First-principles data

Q: What does ωB97X-D3(BJ) give for gaseous SeI4⁻ (doublet, rearranged, anion of: selenium tetraiodide)?
A: The shortest Se-I distance is 2.541 Å.